Computed values

BEEF-vdW on rescaled rev-vdW-DF2 geometries run on Co_Ru defect 4.2 Å below the Ru(0001) surface (remark: the same calculation in rev-vdW-DF2 missed its lab check on pure metals; a lower magnetic state may have been missed) finished: E_f(Co_Ru) referenced to solid Ru and FM bulk Co = 0.38 eV
ωB97M-V//ωB97X-D3(BJ) run on the gas-phase dissociation SiHFCl → SiHCl + F (remark: not checked against measurements) finished: bond strength (BDE, 0 K) = 4.97 eV
DD-PBE0 on HSE06 geometries run on alpha-quartz SiO2, defect pair of oxygen-site fluorine and an oxygen vacancy (F_O–V_O), charge 0, spin 1/2, about C1 symmetry, nucleus: Si with 3 O at 1.62 to 1.63 Å and 1 Si at 2.40 Å, 2.4 Å from the atom with the most spin (remark: the isotropic part lacks core polarization) finished: isotropic HFCC of ²⁹Si = -244 MHz, axial component b of the ²⁹Si hyperfine tensor (A∥ = a + 2b) = -12.2 MHz
RPBE//r²SCAN+rVV10 run on TiO2(101) (anatase, initially bare) after HBr adsorption to a surface coverage of 0.9 per square nanometer, cell area 1.16 nm² finished: surface-modification-induced change in vacuum level relative to the electrostatic potential at the slab center = 0.35 eV
HSE06 on r²SCAN geometries run on Ge in Fd-3m, vacant Ge site at the Shockley partial with a 90° angle between line and Burgers vector, Burgers vector 1/6⟨112⟩, line along ⟨110⟩, glide plane (111), core structure: glide set, with the double-period reconstruction, one defect per 16.1 Å of line (remark: the same calculation in r2SCAN missed its lab check in Si; an electronic state is unsure) finished: segregation energy from the bulk (charge state -2) to the dislocation core (charge state -1), Fermi level at mid-gap, sign chosen so that positive means attraction = 1.57 eV, defect–dislocation binding energy for q = 0, positive for attraction = 1.71 eV, defect–dislocation binding energy for q = -1, positive for attraction = 1.61 eV, defect–dislocation binding energy for q = -2, positive for attraction = 1.49 eV
PBEsol + Boltzmann transport run on CrB-type VB (remark: the same calculation in r2SCAN missed its lab check) finished: phonon-limited electrical resistivity along a at 295 K = 11.7 μΩ cm, electron-phonon resistivity at 295 K along [010] = 7.73 μΩ cm, ρph along the c axis at 295 K = 7.90 μΩ cm, phonon-limited electrical resistivity at 295 K, averaged over directions = 8.79 μΩ cm
r²SCAN+rVV10 with PBEsol's Born charges and ε∞ run on perovskite BaTiO3, (111) film at 0% biaxial strain, space group Cm, pseudocubic axes a ≤ b ≤ c, single domain at 0 K and fixed strain (remark: this method missed its lab check; functionals give different space groups; the cell is polar, so this may be a frozen ferroelectric's response) finished: average total (electronic + ionic) dielectric constant = 50.5, static out-of-plane permittivity = 58.7, static k-value in the a direction = 59.6, b-axis static dielectric constant = 45.9, static dielectric constant along c = 46.2
rev-vdW-DF2 run on monoclinic HfO2 (remark: not checked against measurements) finished: harmonic-phonon reaction enthalpy for formation from solid Hf and O2 gas (298 K, 1 bar) = -3.648 eV atom⁻¹
LAK + Boltzmann transport with a constant mean free path run on YOsB4 in Pbam, r2SCAN-optimized geometry with lattice parameters c < a < b (remark: not checked against measurements) finished: [ρ(B) − ρ(0)]/ρ(0) (orbital, B ⊥ J, mean of three axes, Bλ = 100 T nm) = 1.8 %, [ρ(B) − ρ(0)]/ρ(0) (orbital, B ⊥ J, mean of three axes, Bλ = 1000 T nm) = 50 %, orbital magnetoresistance with field parallel to current (average of three axes, B times mean free path = 100 T nm) = 0.64 %, orbital magnetoresistance with field parallel to current (average of three axes, B times mean free path = 1000 T nm) = 12 %
RPBE run on coincidence interface of Ru(0001) with Ta-terminated WC-type TaN(0001), commensurate 16:13 interface supercell, rotated 13.9°, TaN strained 2.2%/2.2% (remark: the same calculation in r2SCAN missed its lab check; an idealized interface) finished: W_adh = 4.86 J/m^2
optB88-vdW//r²SCAN+rVV10 run on amorphous Ta2O5 with 4.7 OH per nm², reaction O-H* + HfCl4 → O-HfCl3* + HCl at a full inhibitor layer of aniline (bound by aniline + OH* → C6H6N* + H2O; 3.9 per nm²), less one molecule per cell,, 1.27 nm² cell (remark: not checked against measurements; one patch of a glass that a learned potential made; the slab has a lower form) finished: transition-state level, with the zero of energy at the separated reactants = -0.30 eV, energy barrier with respect to the adsorbed state = 0.84 eV, transition-state energy difference between the inhibited and uninhibited surfaces (inhibited − uninhibited, each at its best site) = 1.04 eV, energy change of reaction from isolated reactants to adsorbed products = -0.72 eV, net reaction energy with reactants and products at infinite separation = -0.54 eV
B3LYP-D4/C-PCM run on GeH2(OH)–SiH3 in aqueous solution, prior to attack on the bond marked by the dash finished: Ge–Si_LG distance (LG: leaving group) = 2.390 Å
r²SCAN+rVV10//rev-vdW-DF2 run on the reaction CH3CH2CH2CH2* → CH3CH2CH2CH* + H* on Si-terminated C49-TiSi2(021) (axes a < c < b) (remark: the same calculation in rev-vdW-DF2 missed its lab check) finished: ETS − EIS, with the adsorbed reactant as initial state = 1.03 eV
PBEsol ΔSCF on r²SCAN+rVV10 geometries run on dimerized Si(100) (2×1) with a monolayer of H, one on each dimer atom, Cl atom (in Cl3Si; bonded to Si; one of 3 alike) of the adsorbed product of the step Si-H* + SiCl4 → Si-SiCl3* + HCl, adsorbed at an areal density of 0.85/nm² (remark: not checked against measurements; the product may have lower forms) finished: chemical shift ΔEb of the chlorine 2p3/2 binding energy relative to chlorine bonded to silicon in SiCl4 vapour = -2.27 eV
PBEsol run on wurtzite-structure AlN with 8.33% of its cation sites occupied by Gd, (0001)-oriented film at +1% epitaxial strain, biaxial, one Al44Gd4N48 special quasirandom structure, uniform switching through the hexagonal layered (h-BN-type) phase (remark: the same calculation in r2SCAN+rVV10 missed its lab check; real films switch at far lower fields) finished: Ec,int from the path's maximum slope, forward direction = 28.7 MV/cm, intrinsic switching field from the maximum slope of the energy path, backward = 28.5 MV/cm
r²SCAN-D4//ωB97X-D3(BJ) run on electron-impact fragmentation of GeF3Br gas into the cation GeF3⁺ and the atomic anion Br⁻ (remark: not checked against measurements) finished: thermochemical reaction threshold ΔE(0 K) = 10.24 eV
r²SCAN+rVV10 run on wurtzite-structure GaN with 4.17% of its cation sites occupied by Y, stress-free, Ga46Y2N48 SQS supercell, one configuration (remark: not checked against measurements) finished: longitudinal bulk acoustic wave velocity along the c axis, open circuit = 7.87 km s⁻¹
DLPNO-CCSD(T)/CBS//B3LYP-D4 plus ωB97M-V/SMD solvation run on Si-H bond cleavage in SiH(SiH3)2-H (Si cluster model) by aqueous HF, microsolvated by 3 extra waters, 1 mol/L etchant, associative route (remark: this method missed its lab check) finished: largest free energy barrier at 25 °C measured from the reactants or any preceding minimum = 101.8 kJ mol⁻¹, log₁₀(k_TST/s⁻¹) per bond (25 °C, [etchant] = 1 M) = -5.0
LAK on r²SCAN geometries run on amorphous In-Ga-Zn-O (In:Ga:Zn = 2:2:1), O atom (bonded to 2 Ga and 1 Zn; 2.74 Å from the defect) at interstitial H (charge -1; as H on metal; nearest metals Zn at 1.6 Å, In at 1.9 Å, In at 3.0 Å, Zn at 3.3 Å and Zn at 3.3 Å) (remark: such values missed their lab check; a learned potential made the glass; usually not the lowest form at this charge; includes a lasting rearrangement of the glass) finished: nuclear quadrupole coupling constant C_Q of ¹⁷O = 5.21 MHz
PBEsol run on Pca2₁ Hf0.5Zr0.5O2 with 6.25% Sc on cation sites, compensated by vacancies on 1.56% of O sites, (001)-oriented film at -2% biaxial strain, single Hf15Zr15Sc2O63 special quasirandom structure, lowest unconstrained polarization-switching path found for 32 formula units (remark: not checked against measurements; the path passes a structure below both polar states) finished: polarization switching barrier = 26.9 meV per formula unit
PBEsol + Boltzmann transport with a constant relaxation time run on YPt2 in Fd-3m, r2SCAN structure (remark: the same calculation in r2SCAN missed its lab check on Hall coefficients for a constant mean free path) finished: ordinary low-field Hall coefficient RH at 295 K (negative for electrons) = 7.80 ×10⁻¹⁰ m³/C
transition-state theory with Eckart tunneling on r²SCAN-D4//ωB97X-D3(BJ) run on protolytic ligand substitution of TiI4(g) with (CH3)2NNH2(g) that produces Ti(CH3N(CH3)NH)I3(g) and releases HI(g) (remark: the same calculation in ωB97M-V missed its lab check on rates; overstated, as the saddle lies below the reactants) finished: common logarithm of the high-pressure limiting rate coefficient in cm³ molecule⁻¹ s⁻¹ at 100 °C = -14.7, common logarithm of the high-pressure limiting rate coefficient in cm³ molecule⁻¹ s⁻¹ at 200 °C = -14.8, common logarithm of the high-pressure limiting rate coefficient in cm³ molecule⁻¹ s⁻¹ at 300 °C = -14.9, common logarithm of the high-pressure limiting rate coefficient in cm³ molecule⁻¹ s⁻¹ at 400 °C = -14.9
r²SCAN+rVV10 run on antipolar Pbca phase of Hf0.5Zr0.5O2 with La substituted on 6.25% of the cation sites and 1.56% of the O sites vacant for charge compensation, epitaxially strained to the (001) plane of the polar phase at +3% biaxial strain, in its own lowest-energy orientation, single Hf15Zr15La2O63 SQS (remark: not checked against measurements) finished: shortest cell edge in the pseudocubic setting = 4.923 Å, intermediate-length cell edge in the pseudocubic setting = 5.218 Å, maximum pseudocubic lattice parameter = 5.440 Å
PBEsol ΔSCF on r²SCAN geometries run on α-Al2O3, defect pair of oxygen-site chlorine and aluminum-site germanium (Cl_O–Ge_Al), charge 0, atom: Al with 5 O at 1.79 to 2.01 Å and 1 Cl at 2.13 Å, 2.1 Å from the defect (remark: such values missed their lab check, which had only other elements) finished: Al 2p core-level shift relative to the perfect crystal = -0.01 eV